Computed values

Crystal & Symmetry & Functional & Result \\
\hline
Ba4ZrO6 & R-3c & Boltzmann equation in r2SCAN & coherence fraction κ$_{C}$/(κ$_{P}$ + κ$_{C}$) at room temperature from r2SCAN BTE calculations 19.16 %; lattice thermal conductivity anisotropy ratio κ$_{max}$/κ$_{min}$ at room temperature (BTE, r2SCAN) 1.53; 300 K lattice thermal conductivity (LTC) in the lowest-κ direction from r2SCAN Boltzmann transport calculations 1.75 W/mK; r2SCAN Boltzmann-equation mean phonon linewidth relative to frequency at room temperature 3.30 %; r2SCAN BTE lattice thermal conductivity at room temperature, averaged over x, y and z 2.05 W/mK \\
monoclinic Br3 Nd1 Sc1 & C2/m & Boltzmann equation in r2SCAN+rVV10 & coherence fraction κ$_{C}$/(κ$_{P}$ + κ$_{C}$) at room temperature from r2SCAN BTE calculations 3.30 %; lattice thermal conductivity anisotropy ratio κ$_{max}$/κ$_{min}$ at room temperature (BTE, r2SCAN) 7.53; 300 K lattice thermal conductivity (LTC) in the lowest-κ direction from r2SCAN Boltzmann transport calculations 0.68 W/mK; r2SCAN Boltzmann-equation mean phonon linewidth relative to frequency at room temperature 1.73 %; isotropically averaged lattice contribution to the thermal conductivity at room temperature (vdW-corrected r2SCAN) 2.85 W/mK \\
rhombohedral Bi1 O3 Sc1 & R3c & Boltzmann equation in r2SCAN & coherence fraction κ$_{C}$/(κ$_{P}$ + κ$_{C}$) at room temperature from r2SCAN BTE calculations 14.79 %; r2SCAN anisotropy ratio (max/min) of the lattice thermal conductivity κ$_{L}$ at room temperature 1.04; smallest principal value of the lattice thermal conductivity tensor at room temperature calculated with the r²SCAN functional 3.35 W/mK; mean fractional phonon linewidth ⟨Γ/ω⟩ at room temperature from r²SCAN 4.5 %; r2SCAN BTE lattice thermal conductivity at room temperature, averaged over x, y and z 3.39 W/mK \\
orthorhombic Ba1 Cu1 S3 Y1 & Cmcm & Boltzmann equation in r2SCAN & coherence fraction κ$_{C}$/(κ$_{P}$ + κ$_{C}$) at room temperature from r2SCAN BTE calculations 5.89 %; lattice thermal conductivity anisotropy ratio κ$_{max}$/κ$_{min}$ at room temperature (BTE, r2SCAN) 2.04; 300 K lattice thermal conductivity (LTC) in the lowest-κ direction from r2SCAN Boltzmann transport calculations 1.71 W/mK; r2SCAN Boltzmann-equation mean phonon linewidth relative to frequency at room temperature 2.25 %; r2SCAN BTE lattice thermal conductivity at room temperature, averaged over x, y and z 2.47 W/mK \\
trigonal In2 Mg2 S1 Se4 & P-3m1 & Boltzmann equation in r2SCAN+rVV10 & coherence fraction κ$_{C}$/(κ$_{P}$ + κ$_{C}$) at room temperature from r2SCAN BTE calculations 6.40 %; r2SCAN Boltzmann-equation mean phonon linewidth relative to frequency at room temperature 5.55 % \\
tetragonal Ag1 Be2 Ga1 S4 & I-42m & Boltzmann equation in r2SCAN & coherence fraction κ$_{C}$/(κ$_{P}$ + κ$_{C}$) at room temperature from r2SCAN BTE calculations 1.68 %; lattice thermal conductivity anisotropy ratio κ$_{max}$/κ$_{min}$ at room temperature (BTE, r2SCAN) 1.36; 300 K lattice thermal conductivity (LTC) in the lowest-κ direction from r2SCAN Boltzmann transport calculations 6.11 W/mK; mean fractional phonon linewidth ⟨Γ/ω⟩ at room temperature from r²SCAN 1.0 %; r2SCAN BTE lattice thermal conductivity at room temperature, averaged over x, y and z 7.59 W/mK \\
orthorhombic Mg1 O4 Te1 & Pbcn & Boltzmann equation in r2SCAN & coherence fraction κ$_{C}$/(κ$_{P}$ + κ$_{C}$) at room temperature from r2SCAN BTE calculations 5.15 %; lattice thermal conductivity anisotropy ratio κ$_{max}$/κ$_{min}$ at room temperature (BTE, r2SCAN) 1.61; smallest principal value of the lattice thermal conductivity tensor at room temperature calculated with the r²SCAN functional 6.41 W/mK; r2SCAN Boltzmann-equation mean phonon linewidth relative to frequency at room temperature 1.26 %; r2SCAN BTE lattice thermal conductivity at room temperature, averaged over x, y and z 7.96 W/mK \\
BiInSe3 & R3m & Boltzmann equation in r2SCAN+rVV10 & coherence fraction κ$_{C}$/(κ$_{P}$ + κ$_{C}$) at room temperature from r2SCAN BTE calculations 13.11 %; lattice thermal conductivity anisotropy ratio κ$_{max}$/κ$_{min}$ at room temperature (BTE, r2SCAN) 2.62; 300 K lattice thermal conductivity (LTC) in the lowest-κ direction from r2SCAN Boltzmann transport calculations 0.47 W/mK; r2SCAN Boltzmann-equation mean phonon linewidth relative to frequency at room temperature 4.99 %; r2SCAN BTE lattice thermal conductivity at room temperature, averaged over x, y and z 0.97 W/mK \\
rhombohedral Ca2 Hf7 O16 & R-3 & Boltzmann equation in r2SCAN & coherence fraction κ$_{C}$/(κ$_{P}$ + κ$_{C}$) at room temperature from r2SCAN BTE calculations 13.30 %; lattice thermal conductivity anisotropy ratio κ$_{max}$/κ$_{min}$ at room temperature (BTE, r2SCAN) 1.01; 300 K lattice thermal conductivity (LTC) in the lowest-κ direction from r2SCAN Boltzmann transport calculations 4.74 W/mK; mean fractional phonon linewidth ⟨Γ/ω⟩ at room temperature from r²SCAN 2.7 %; r²SCAN-calculated mean κ$_{ph}$ at room temperature 4.75 W/mK \\
rhombohedral Al6 C3 N2 & R-3m & Boltzmann equation in r2SCAN & coherence fraction κ$_{C}$/(κ$_{P}$ + κ$_{C}$) at room temperature from r2SCAN BTE calculations 0.89 %; mean fractional phonon linewidth ⟨Γ/ω⟩ at room temperature from r²SCAN 0.7 % \\
orthorhombic Cu1 Na3 Te2 & Pnma & Boltzmann equation in r2SCAN+rVV10 & coherence fraction κ$_{C}$/(κ$_{P}$ + κ$_{C}$) at room temperature from r2SCAN BTE calculations 16.00 %; lattice thermal conductivity anisotropy ratio κ$_{max}$/κ$_{min}$ at room temperature (BTE, r2SCAN) 2.42; 300 K lattice thermal conductivity (LTC) in the lowest-κ direction from r2SCAN Boltzmann transport calculations 0.56 W/mK; r2SCAN Boltzmann-equation mean phonon linewidth relative to frequency at room temperature 4.40 %; r2SCAN BTE lattice thermal conductivity at room temperature, averaged over x, y and z 0.90 W/mK \\
orthorhombic Ba1 Te4 Y2 & Pnma & Boltzmann equation in r2SCAN & coherence fraction κ$_{C}$/(κ$_{P}$ + κ$_{C}$) at room temperature from r2SCAN BTE calculations 10.95 %; lattice thermal conductivity anisotropy ratio κ$_{max}$/κ$_{min}$ at room temperature (BTE, r2SCAN) 2.39; smallest principal value of the lattice thermal conductivity tensor at room temperature calculated with the r²SCAN functional 1.06 W/mK; r2SCAN Boltzmann-equation mean phonon linewidth relative to frequency at room temperature 1.40 %; r2SCAN BTE lattice thermal conductivity at room temperature, averaged over x, y and z 1.62 W/mK \\
orthorhombic Ba1 O4 Sm2 & Pnma & Boltzmann equation in r2SCAN & coherence fraction κ$_{C}$/(κ$_{P}$ + κ$_{C}$) at room temperature from r2SCAN BTE calculations 10.82 %; lattice thermal conductivity anisotropy ratio κ$_{max}$/κ$_{min}$ at room temperature (BTE, r2SCAN) 2.39; smallest principal value of the lattice thermal conductivity tensor at room temperature calculated with the r²SCAN functional 2.61 W/mK; r2SCAN Boltzmann-equation mean phonon linewidth relative to frequency at room temperature 2.89 %; r2SCAN BTE lattice thermal conductivity at room temperature, averaged over x, y and z 3.92 W/mK \\
Zn$_{2}$SiO$_{4}$ phase III & - & Boltzmann equation in r2SCAN & coherence fraction κ$_{C}$/(κ$_{P}$ + κ$_{C}$) at room temperature from r2SCAN BTE calculations 1.92 %; lattice thermal conductivity anisotropy ratio κ$_{max}$/κ$_{min}$ at room temperature (BTE, r2SCAN) 1.42; smallest principal value of the lattice thermal conductivity tensor at room temperature calculated with the r²SCAN functional 8.97 W/mK; r2SCAN Boltzmann-equation mean phonon linewidth relative to frequency at room temperature 1.25 %; r2SCAN BTE lattice thermal conductivity at room temperature, averaged over x, y and z 11.47 W/mK \\
GeTeS & P21/c & Boltzmann equation in r2SCAN+D4 & coherence fraction κ$_{C}$/(κ$_{P}$ + κ$_{C}$) at room temperature from r2SCAN BTE calculations 6.55 %; r2SCAN BTE lattice thermal conductivity at room temperature, averaged over x, y and z 1.05 W/mK; mean relative phonon linewidth at room temperature (dispersion-corrected r2SCAN) 2.1 %; 300 K lattice thermal conductivity (LTC) in the lowest-κ direction from r2SCAN Boltzmann transport calculations 0.53 W/mK; ratio of the largest to the smallest principal lattice thermal conductivity at room temperature in r2SCAN with van der Waals interactions 3.06 \\
tetragonal Ga4 Sb2 Si1 Te1 & I-42m & Boltzmann equation in r2SCAN+rVV10 & coherence fraction κ$_{C}$/(κ$_{P}$ + κ$_{C}$) at room temperature from r2SCAN BTE calculations 0.74 %; lattice thermal conductivity anisotropy ratio κ$_{max}$/κ$_{min}$ at room temperature (BTE, r2SCAN) 1.14; 300 K lattice thermal conductivity (LTC) in the lowest-κ direction from r2SCAN Boltzmann transport calculations 11.92 W/mK; r2SCAN Boltzmann-equation mean phonon linewidth relative to frequency at room temperature 0.64 %; r2SCAN BTE lattice thermal conductivity at room temperature, averaged over x, y and z 13.05 W/mK \\
tetragonal Ge1 In2 S1 & I-42d & Boltzmann equation in r2SCAN+rVV10 & coherence fraction κ$_{C}$/(κ$_{P}$ + κ$_{C}$) at room temperature from r2SCAN BTE calculations 1.00 %; lattice thermal conductivity anisotropy ratio κ$_{max}$/κ$_{min}$ at room temperature (BTE, r2SCAN) 1.08; 300 K lattice thermal conductivity (LTC) in the lowest-κ direction from r2SCAN Boltzmann transport calculations 7.99 W/mK; r2SCAN Boltzmann-equation mean phonon linewidth relative to frequency at room temperature 0.90 %; r2SCAN BTE lattice thermal conductivity at room temperature, averaged over x, y and z 8.41 W/mK \\
hexagonal Ga1 Mn1 S7 Sm3 & P6$_{3}$ & Boltzmann equation in r2SCAN & coherence fraction κ$_{C}$/(κ$_{P}$ + κ$_{C}$) at room temperature from r2SCAN BTE calculations 12.00 %; r2SCAN Boltzmann-equation mean phonon linewidth relative to frequency at room temperature 2.40 % \\
tetragonal Al2 As1 Sb1 & P-4m2 & Boltzmann equation in r2SCAN+rVV10 & coherence fraction κ$_{C}$/(κ$_{P}$ + κ$_{C}$) at room temperature from r2SCAN BTE calculations 0.00 %; lattice thermal conductivity anisotropy ratio κ$_{max}$/κ$_{min}$ at room temperature (BTE, r2SCAN) 1.22; 300 K lattice thermal conductivity (LTC) in the lowest-κ direction from r2SCAN Boltzmann transport calculations 44.38 W/mK; r2SCAN Boltzmann-equation mean phonon linewidth relative to frequency at room temperature 0.20 %; isotropically averaged lattice contribution to the thermal conductivity at room temperature (vdW-corrected r2SCAN) 51.0 W/mK \\
SiS & Cmc21 & Boltzmann equation in r2SCAN+rVV10 & coherence fraction κ$_{C}$/(κ$_{P}$ + κ$_{C}$) at room temperature from r2SCAN BTE calculations 0.87 %; lattice thermal conductivity anisotropy ratio κ$_{max}$/κ$_{min}$ at room temperature (BTE, r2SCAN) 15.89; 300 K lattice thermal conductivity (LTC) in the lowest-κ direction from r2SCAN Boltzmann transport calculations 1.32 W/mK; r2SCAN Boltzmann-equation mean phonon linewidth relative to frequency at room temperature 1.82 %; r2SCAN BTE lattice thermal conductivity at room temperature, averaged over x, y and z 13.15 W/mK \\
orthorhombic Mg2 S1 Se2 Zn1 & Cmc2$_{1}$ & Boltzmann equation in r2SCAN+rVV10 & coherence fraction κ$_{C}$/(κ$_{P}$ + κ$_{C}$) at room temperature from r2SCAN BTE calculations 1.41 %; lattice thermal conductivity anisotropy ratio κ$_{max}$/κ$_{min}$ at room temperature (BTE, r2SCAN) 1.13; 300 K lattice thermal conductivity (LTC) in the lowest-κ direction from r2SCAN Boltzmann transport calculations 9.38 W/mK; r2SCAN Boltzmann-equation mean phonon linewidth relative to frequency at room temperature 1.16 %; isotropically averaged lattice contribution to the thermal conductivity at room temperature (vdW-corrected r2SCAN) 10.06 W/mK \\
V8O & P42/mnm & Boltzmann equation in r2SCAN & coherence fraction κ$_{C}$/(κ$_{P}$ + κ$_{C}$) at room temperature from r2SCAN BTE calculations 1.34 %; r2SCAN Boltzmann-equation mean phonon linewidth relative to frequency at room temperature 0.31 % \\
CdI2-type ZrSe$_{2}$ & - & Boltzmann equation in r2SCAN+D4 & coherence fraction κ$_{C}$/(κ$_{P}$ + κ$_{C}$) at room temperature from r2SCAN BTE calculations 1.05 %; r2SCAN BTE lattice thermal conductivity at room temperature, averaged over x, y and z 7.74 W/mK; mean relative phonon linewidth at room temperature (dispersion-corrected r2SCAN) 2.0 %; 300 K lattice thermal conductivity (LTC) in the lowest-κ direction from r2SCAN Boltzmann transport calculations 1.73 W/mK; ratio of the largest to the smallest principal lattice thermal conductivity at room temperature in r2SCAN with van der Waals interactions 6.19 \\
monoclinic As3 Mg2 P1 Sn2 & C2 & Boltzmann equation in r2SCAN+rVV10 & coherence fraction κ$_{C}$/(κ$_{P}$ + κ$_{C}$) at room temperature from r2SCAN BTE calculations 0.54 %; lattice thermal conductivity anisotropy ratio κ$_{max}$/κ$_{min}$ at room temperature (BTE, r2SCAN) 1.18; 300 K lattice thermal conductivity (LTC) in the lowest-κ direction from r2SCAN Boltzmann transport calculations 11.23 W/mK; r2SCAN Boltzmann-equation mean phonon linewidth relative to frequency at room temperature 0.88 %; isotropically averaged lattice contribution to the thermal conductivity at room temperature (vdW-corrected r2SCAN) 12.0 W/mK \\